Calculated properties

Task: estimate the DD-PBE0 on HSE06 geometries result for magnesium on the silicon site adjacent to magnesium on the silicon site in 4H-SiC (4H polytype, charge -1, spin 3/2, on the hexagonal site of Si and the quasi-cubic site of Si, about C1 symmetry, nucleus: C with 3 Si at 1.82 to 1.84 Å and 1 Mg at 2.10 Å, 3.21 Å from the atom with the most spin).
Answer: isotropic ¹³C hyperfine coupling a 8.20 MHz, axial ¹³C hyperfine coupling b (A∥ = a + 2b) 5.93 MHz and net spin on the atom (in its Voronoi cell) 0.190 electrons